Calculated properties

| formula | space group | theory | result |
|---|---|---|---|
| cubic antiperovskite AlLa3N | - | PBEsol | average DOS within approximately ±0.4 eV of the Fermi level 0.579 states/eV per atom; G_Hill 45.55 GPa; polycrystalline Young's modulus (Hill) 112.8 GPa; C11 146.9 GPa; C12 34.39 GPa; C44 39.53 GPa |
| Al4In2N3Sb3 | P3m1 | HSE06 | average DOS within approximately ±0.4 eV of the Fermi level 0.130 states/eV per atom |
| GaRhIrSc | I-4m2 | r²SCAN+SOC | average DOS within approximately ±0.4 eV of the Fermi level 0.228 states/eV per atom |
| Sc3YS4 | Pm-3m | r²SCAN | average DOS within approximately ±0.4 eV of the Fermi level 0.524 states/eV per atom; G_Hill 55.90 GPa; polycrystalline Young's modulus (Hill) 142.1 GPa; highest Γ-point phonon frequency of the simulation cell 361.2 cm-1; formation energy referenced to the Fm-3m phases of ScS and YS 31.06 meV/atom; ν_H 0.271 |